Calculated properties

Within r2SCAN molecular dynamics, the recoil ejection of Si from the surface of α-cristobalite SiO2(101) with 4.9 F per nm² (kick along the outward normal to the Si atom, which has 4 Si-O bonds to the surface and lies 2.44 Å below the highest atom, 1.63 nm² cell at 0 K, one trajectory after a recoil of 32.23 eV) is found to have a height of the Si atom above its initial position at 34.25 fs of 3.56 Å, a height of the Si atom above its initial position at 42.48 fs of 4.08 Å, a height of the Si atom above its initial position at 50.21 fs of 4.51 Å, a height of the Si atom above its initial position at 60.47 fs of 5.03 Å and a height of the Si atom above its initial position at 71.51 fs of 5.55 Å.